## intermetallic Ho3Ga8 [Immm, No. 71], (114) slab
r²SCAN results
r²SCAN adsorption energy E_ads of molecularly adsorbed H2: -0.24 eV

## Au2SiO3 [P41], (100) surface
r²SCAN results
remark: may be polar
surface energy per unit area: 0.88 J/m2

## Ta7PtB8 (tantalum platinum boride) [Pmmn, No. 59]
r²SCAN results
signed distance to the hull of all other phases (positive above): 9 meV per atom
crystal binding energy relative to isolated atoms: 7.76 eV atom⁻¹
Fermi-level density of states: 0.24 per eV per atom

## Nb6Hg2Ga2C3 (niobium mercury gallium carbide) [P-3m1, No. 164]
r2SCAN+rVV10 results
shear elastic modulus: 85 GPa
E: 218 GPa

## Bi8CaK3Ni6Sc6Se3Y3 [P3m1, No. 156], face: (0 1 9)
r2SCAN+rVV10 results
{019} Wulff area fraction: 3 %

## AgBa15O40ReW7 [Cm, No. 8], (201) slab
r²SCAN results
surface energy per unit area: 0.55 J/m2

## CrB-type CaSi [Cmcm], (010) surface
r²SCAN results
r²SCAN adsorption energy E_ads of molecularly adsorbed NH3: -0.70 eV

## HfTa2C3 (hafnium tantalum carbide) [P6_3mc, No. 186]
r²SCAN results
ρ: 13.87 g/cm³
signed distance to the hull of all other phases (positive above): 6 meV per atom
crystal binding energy relative to isolated atoms: 8.37 eV atom⁻¹
Fermi-level density of states: 0.09 per eV per atom

## HLi11N4 [P6_3mc, No. 186]
r²SCAN results
V/N: 8.6 Å³ per atom

## Mo3As4 (molybdenum arsenide) [P6_3/m, No. 176]
r2SCAN+rVV10 results
shear elastic modulus: 41 GPa
E: 108 GPa

## ScV2O4 [P3121]
r²SCAN results
V/N: 10.9 Å³ per atom

## Ra2CeOsO6 (radium cerium osmium oxide) [Fm-3m, No. 225]
r²SCAN results
formation energy per atom: -2.67 eV atom⁻¹

## Y2Ge3Te6 [C2/m]
r2SCAN+rVV10 results
computed bandgap energy: 1.11 eV

## CuNbORbTe3Tl [P2_1/c, No. 14], tellurium-site antimony (Sb_{Te})
the study of a defect (r2SCAN, against HSE06's band edges) results
dopant E_form (mid-gap Fermi level): 1.03 eV

## BaSr3O4 (barium strontium oxide) [Pm-3m, No. 221]
derived from HSE06, and from the study of doping limits (r2SCAN, against HSE06's band edges) results
separation of the n-type and p-type Fermi-level pinning energies: 3.89 eV

## Ni3Pt6InSn2Sb6 [P-62m]
r²SCAN results
compression modulus: 136 GPa

## AgIn3Te2Se3 [P1]
r2SCAN+rVV10 results
ρ: 5.72 g/cm³
signed distance to the hull of all other phases (positive above): 13 meV per atom
crystal binding energy relative to isolated atoms: 3.20 eV atom⁻¹

## chalcopyrite ZnSnN2 [I-42d]
r²SCAN results
ρ: 6.53 g/cm³
signed distance to the hull of all other phases (positive above): 8 meV per atom
crystal binding energy relative to isolated atoms: 3.66 eV atom⁻¹

## Ba4Nb2O9 [P63/m]
r²SCAN results
ρ: 5.49 g/cm³
crystal binding energy relative to isolated atoms: 6.25 eV atom⁻¹

## ScTi3N2 (scandium titanium nitride) [P6_3/mmc, No. 194]
r²SCAN results
ρ: 4.64 g/cm³
signed distance to the hull of all other phases (positive above): 86 meV per atom
crystal binding energy relative to isolated atoms: 5.99 eV atom⁻¹
Fermi-level density of states: 0.65 per eV per atom

## MgRuN2 (magnesium ruthenium nitride) [I-42d, No. 122]
HSE results
formation energy per atom: -0.03 eV atom⁻¹

## RbLiZnS2 [I-4m2]
DD-r2SCANH with spin-orbit coupling results
minimum direct energy gap less the fundamental gap with the dielectric-dependent hybrid DD-r²SCANH: 0.00 eV

## SbSe2 [C2/m, No. 12], (31-2) slab
the study of adsorption in HSE06 (starting from r2SCAN+rVV10's structures) results
energy of adsorption of CO from the Heyd–Scuseria–Ernzerhof (HSE06) functional: -0.06 eV

## stannite Cu2MgS4Sn
r2SCAN+rVV10 results
hydrogenic donor ionization energy ED: 24.3 meV
donor Bohr radius: 30.0 angstrom
ε_static (point-charge screening): 9.9